formula  space group  method  remark  result
ScAsO<sub>3</sub>  R3m, no. 160  r2SCAN+D3(BJ)-ATM  -  orientationally averaged effective hole mass (harmonic average) 1.847 m_e
RbK2NaCl4  P2/m  r²SCAN  -  orientationally averaged effective hole mass (harmonic average) 1.662 m_e
MgHgSn<sub>2</sub>P<sub>4</sub>  I-4, no. 82  LAK  -  orientationally averaged effective hole mass (harmonic average) 0.307 m_e
GaTaSe4  P2/c  r²SCAN  -  orientationally averaged effective hole mass (harmonic average) 0.439 m_e; modulus of rigidity (Hill average) 21.48 GPa; Young's modulus (Voigt–Reuss–Hill average) 53.93 GPa; Poisson's ratio (Hill) 0.255; longitudinal wave speed c<sub>L</sub> in a polycrystal 3.256 km s⁻¹
Hf<sub>2</sub>N<sub>2</sub>Se  Immm, no. 71  r²SCAN  doubtful: two programs disagree under PBEsol  orientationally averaged effective hole mass (harmonic average) 0.391 m_e
In<sub>3</sub>Y<sub>2</sub>SbTe<sub>6</sub>  Cm, no. 8  r²SCAN  -  orientationally averaged effective hole mass (harmonic average) 0.283 m_e; modulus of rigidity (Hill average) 12.79 GPa; Young's modulus (Voigt–Reuss–Hill average) 31.76 GPa; max. Γ phonon freq. (computed cell) 171.7 1/cm; ΔH<sub>mix</sub> relative to InYTe<sub>2</sub> (R3m) and InSbTe<sub>2</sub> (R3m) 4.502 meV atom⁻¹; Poisson's ratio (Hill) 0.242
KAlC2O6  R-3  GGA-PBEsol  doubtful  orientationally averaged effective hole mass (harmonic average) 3.930 m_e
Zr<sub>2</sub>TiSe<sub>3</sub>H<sub>3</sub>I<sub>3</sub>  Cm, no. 8  rVV10  -  orientationally averaged effective hole mass (harmonic average) 1.181 m_e; modulus of rigidity (Hill average) 22.87 GPa; Young's modulus (Voigt–Reuss–Hill average) 58.21 GPa; max. Γ phonon freq. (computed cell) 1053 1/cm; ΔH<sub>mix</sub> relative to ZrSeHI (R3m) and TiSeHI (R3m) 8.794 meV atom⁻¹; Poisson's ratio (Hill) 0.272
In4AlSb5  R3m  r²SCAN  -  orientationally averaged effective hole mass (harmonic average) 0.058 m_e; modulus of rigidity (Hill average) 24.20 GPa; Young's modulus (Voigt–Reuss–Hill average) 61.71 GPa; elastic stiffness coefficient c<sub>11</sub> 82.23 GPa; elastic stiffness coefficient c<sub>12</sub> 29.52 GPa
ordered AlAs<sub>0.25</sub>Sb<sub>0.75</sub>  I-42m, no. 121  r²SCAN  -  orientationally averaged effective hole mass (harmonic average) 0.216 m_e
Ga<sub>5</sub>NPAs<sub>3</sub>  Cm, no. 8  r2SCAN+D3(BJ)-ATM  -  orientationally averaged effective hole mass (harmonic average) 0.110 m_e
ordered PbS<sub>0.75</sub>Se<sub>0.25</sub>  I4/mmm, no. 139  r²SCAN  -  orientationally averaged effective hole mass (harmonic average) 0.138 m_e